First-principles data

Calculations on Cs4AuHCl2 [P2/m] (+1.5% uniaxial strain along [010], other dimensions held) with r2SCAN yield a frequency of the lowest Γ-point optical mode (negative values denote imaginary frequencies) of 22.80 cm⁻¹. With HSE06, we obtain for tetragonal Ti3Au [P4/mmm] (on the lattice of Ti3Cu) a frequency of the lowest Γ-point optical mode (negative values denote imaginary frequencies) of 118.3 cm⁻¹.